| Compound | Space group | measured | Functional | Result |
|---|---|---|---|---|
| tetragonal Mg-Ga compound Mg2Ga5 | I4/mmm | - | r²SCAN | ρ_calc 5.10 g/cm^3; decomposition energy ΔE_d (compound minus competing phases) -12 meV/atom; cohesive energy E_c 2.66 eV per atom; electronic density of states at the Fermi level N(E_F) 0.23 per eV per atom |
| rhombohedral NiCO3 | R-3c | density = 4.3886 g/cm³ (calcite type, 299 K, X-ray) | r2SCAN+U | ρ_calc 4.38 g/cm^3; decomposition energy ΔE_d (compound minus competing phases) -135 meV/atom |
| orthorhombic Ag-Sn compound AgSn4 | Ccce | - | r²SCAN | ρ_calc 7.54 g/cm^3; decomposition energy ΔE_d (compound minus competing phases) 150 meV/atom; cohesive energy E_c 3.03 eV per atom; electronic density of states at the Fermi level N(E_F) 0.45 per eV per atom |
| Mg2ZrIn4 | I4/mmm | - | r²SCAN | ρ_calc 6.21 g/cm^3; decomposition energy ΔE_d (compound minus competing phases) 89 meV/atom; cohesive energy E_c 2.85 eV per atom; electronic density of states at the Fermi level N(E_F) 0.52 per eV per atom |
| orthorhombic scandium chromium carbide Sc2CrC3 | Pbam | - | r²SCAN | ρ_calc 4.42 g/cm^3; decomposition energy ΔE_d (compound minus competing phases) 14 meV/atom; cohesive energy E_c 6.21 eV per atom; electronic density of states at the Fermi level N(E_F) 0.34 per eV per atom |
| orthorhombic YAsTe | Pnma | - | r2SCAN+rVV10 | ρ_calc 6.41 g/cm^3; decomposition energy ΔE_d (compound minus competing phases) -44 meV/atom; cohesive energy E_c 4.68 eV per atom |
| orthorhombic Ti-Ag-In compound Ti4AgIn | Cmmm | - | r²SCAN | ρ_calc 6.41 g/cm^3; decomposition energy ΔE_d (compound minus competing phases) 7 meV/atom; electronic density of states at the Fermi level N(E_F) 0.58 per eV per atom |
| tetragonal magnesium palladium telluride MgPd5Te | P4/mmm | - | GGA-PBEsol | ρ_calc 9.79 g/cm^3; decomposition energy ΔE_d (compound minus competing phases) -35 meV/atom; electronic density of states at the Fermi level N(E_F) 0.26 per eV per atom |
| orthorhombic bismuth copper sulfide BiCu3S3 | P212121 | density = 6.19 g/cm³ (wittichenite) | r2SCAN+rVV10 | ρ_calc 6.33 g/cm^3; decomposition energy ΔE_d (compound minus competing phases) 16 meV/atom; cohesive energy E_c 3.74 eV per atom |
| orthorhombic calcium chromium nitride Ca3CrN3 | Cmcm | - | r²SCAN | ρ_calc 3.30 g/cm^3; decomposition energy ΔE_d (compound minus competing phases) -51 meV/atom; cohesive energy E_c 4.53 eV per atom |
| trigonal Cu2BaGeS4 | P3121 | Cu2BaGeS4 (trigonal): density = 4.43 g/cm³ (from lattice parameters, X-ray) | r²SCAN | ρ_calc 4.46 g/cm^3; decomposition energy ΔE_d (compound minus competing phases) -3 meV/atom; cohesive energy E_c 4.15 eV per atom |
| tetragonal Ca-Zn-Al compound CaZnAl3 | I4mm | - | r²SCAN | ρ_calc 3.14 g/cm^3; decomposition energy ΔE_d (compound minus competing phases) -23 meV/atom; cohesive energy E_c 3.18 eV per atom; electronic density of states at the Fermi level N(E_F) 0.21 per eV per atom |
| orthorhombic Ca-La-Ga compound CaLaGa2 | Amm2 | - | r2SCAN+rVV10 | ρ_calc 4.91 g/cm^3; decomposition energy ΔE_d (compound minus competing phases) 28 meV/atom; cohesive energy E_c 3.74 eV per atom; electronic density of states at the Fermi level N(E_F) 0.69 per eV per atom |
| tetragonal Zr-Zn compound Zr5Zn4 | I4/mmm | - | r²SCAN | ρ_calc 6.96 g/cm^3; decomposition energy ΔE_d (compound minus competing phases) 6 meV/atom; cohesive energy E_c 4.10 eV per atom; electronic density of states at the Fermi level N(E_F) 0.40 per eV per atom |
| Y4MgS7 | Cm | - | r2SCAN+rVV10 | ρ_calc 3.82 g/cm^3; decomposition energy ΔE_d (compound minus competing phases) 18 meV/atom; cohesive energy E_c 5.68 eV per atom |
| orthorhombic Ag2RbAsS4 | I222 | - | r2SCAN+rVV10 | ρ_calc 4.36 g/cm^3; decomposition energy ΔE_d (compound minus competing phases) -6 meV/atom; cohesive energy E_c 3.28 eV per atom |
| monoclinic bismuth scandium sulfide BiSc3S6 | P21/m | - | r2SCAN+rVV10 | ρ_calc 4.29 g/cm^3; decomposition energy ΔE_d (compound minus competing phases) 35 meV/atom; cohesive energy E_c 5.09 eV per atom |
| Li7TaO6 | R3 | - | r²SCAN | ρ_calc 4.22 g/cm^3; decomposition energy ΔE_d (compound minus competing phases) 35 meV/atom; cohesive energy E_c 4.95 eV per atom |
| monoclinic K2Sb4S7 | C2/c | - | r2SCAN+rVV10 | ρ_calc 3.75 g/cm^3; decomposition energy ΔE_d (compound minus competing phases) -5 meV/atom; cohesive energy E_c 3.33 eV per atom |
| YCrO4 | I41/amd | - | r²SCAN | ρ_calc 4.31 g/cm^3; decomposition energy ΔE_d (compound minus competing phases) -14 meV/atom; cohesive energy E_c 6.00 eV per atom |
| cubic yttrium copper sulfide Y4CuS3 | Pm-3m | - | HSE | ρ_calc 4.95 g/cm^3; decomposition energy ΔE_d (compound minus competing phases) 61 meV/atom |
| rhombohedral sodium holmium selenide NaHoSe2 | R-3m | - | r²SCAN | ρ_calc 5.69 g/cm^3; decomposition energy ΔE_d (compound minus competing phases) -147 meV/atom |
| orthorhombic Na-Pr-Zn-Al compound NaPrZn7Al | Pmm2 | - | r²SCAN | ρ_calc 5.73 g/cm^3; decomposition energy ΔE_d (compound minus competing phases) 104 meV/atom; electronic density of states at the Fermi level N(E_F) 0.46 per eV per atom |
| monoclinic bismuth magnesium oxide Bi4MgO9 | P2/c | - | r²SCAN | ρ_calc 8.38 g/cm^3; decomposition energy ΔE_d (compound minus competing phases) 68 meV/atom; cohesive energy E_c 3.90 eV per atom |